LDA predicts that Ti$_{2}$WB$_{2}$ (P4/mbm, no. 127) (remark: doubtful: it includes the strain energy of another functional's geometry) has a formation energy per atom of -0.69 eV atom⁻¹.